Computed values

When the fourth transition state in the aqueous oxidation of the Ge-Si bond of Ge(OH)2F-SiH3 (a cluster model of SiGe) by HO2⁻ (3 further explicit waters, etchant at 1 mol/L, multistep oxidation; at this point: Si-O forms and 2 H transfers) is calculated with B3LYP-D4/C-PCM, the Ge(central)–Si(leaving) bond length is 4.123 Å and the modulus of the imaginary frequency ω_i is 772 cm^-1.

When a Si atom (bonded to 1 O at 1.64 Å and 3 Si at 2.43 to 2.56 Å; 1.5 Å from the defect's centre; 0.1 Å into the Si from the Si/SiO2 interface at the channel's lower face) at an O vacancy (charge 0; 1.3 Å into the amorphous SiO2 from the Si/SiO2 interface at the channel's lower face) in a stack of HfO₂-on-SiO₂ dielectric stack on the (001) surface of silicon is calculated with PBEsol ΔSCF on HSE06 geometries (remark: atoms' shifts narrowly missed their lab check; one small model of the interface; the frozen core made Si's shifts 12% too large in test molecules), the Si 2p core-level shift relative to the same atom in the defect-free structure is -0.54 eV, the Si 2p binding-energy shift excluding final-state screening, vs. the same atom with no defect is -0.14 eV and the final-state (screening) contribution to the Si 2p binding energy shift relative to the same atom in the defect-free structure is -0.40 eV.

When the reaction RuI₂* → RuI* + I* on Ru/Si-terminated CsCl-type RuSi(110) is calculated with rev-vdW-DF2 (remark: this method puts whole depositions too far uphill), the Δ_rE for separately adsorbed species is 0.50 eV.

When the reaction H* + H* → H2(g) (recombinative desorption) at two neighbouring top atoms (In-H and Ga-H) on hydrogen-terminated GaN(0001) surface (0.75 ML H coverage, 1.05 nm² surface cell) is calculated with transition-state theory on rev-vdW-DF2//r2SCAN+rVV10 (remark: r2SCAN+rVV10 missed its lab check on barriers; the products lie above the transition state), the common logarithm of the reaction rate constant over the barrier (s⁻¹) at T = 700 °C is 6.5, the common logarithm of the reaction rate constant over the barrier (s⁻¹) at T = 900 °C is 7.6 and the common logarithm of the reaction rate constant over the barrier (s⁻¹) at T = 1100 °C is 8.4.